We ran BLYP on Ti4C3N [R-3m] (remark: doubtful: it includes the strain energy of another functional's geometry) and found that its E_form is -1.2 eV atom⁻¹.